Calculated properties

When NaIn4I5 (R-3m) is calculated with r2SCAN, the harmonic mean of the directional hole effective masses is 0.349 m_e, the Voigt–Reuss–Hill shear modulus is 6.21 GPa, the isotropic Young's modulus in the Voigt–Reuss–Hill (VRH) scheme is 16.47 GPa, the single-crystal elastic constant C11 is 22.81 GPa and the single-crystal elastic constant C12 is 9.51 GPa. When SrLaGa8 (C2/m) (+0.5% biaxial strain in the (001) plane) is calculated with PBEsol, the density of states within about 0.2 eV of the Fermi energy is 0.314 states/eV per atom, the ΔE vs. the undeformed cell is 0.337 meV/atom and the average in-plane stress (σ_xx + σ_yy)/2 (tensile > 0) is 0.465 GPa. We ran LDA on Mn8Te3Se5 (Cm) (remark: not the ground state) and found that its total magnetic moment per atom is 1.44 μB/atom. When Co4FeMn3 (P4/mmm) is calculated with HSE06, the total magnetic moment per atom is 2.43 μB/atom.